DFT results

When an Ag atom occupying a Si lattice site in monoclinic Cu2SiS3 (sublattice concentration 1/6) is calculated with r²SCAN, the energy of substitution is 2.10 eV.
When CaY2ZrP4 [P2/m, monoclinic] is calculated with vdW-DF2, the electronic density of states near the Fermi level (within about 0.4 eV) is 0.162 states/eV per atom.